First-principles data

We ran r2SCAN meta-GGA on In5 N2 Sb3 [Imm2] and found that its density of states within about 0.2 eV of the Fermi level is 0.235 states/eV per atom.

When RuO2 [P42/mnm] (-1% biaxial strain in the (001) plane) is calculated with GGA-PBEsol, the density of states within about 0.2 eV of the Fermi level is 0.568 states/eV per atom, the energy relative to the unstrained cell is 3.074 meV/atom and the mean in-plane stress, positive in tension is -4.453 GPa.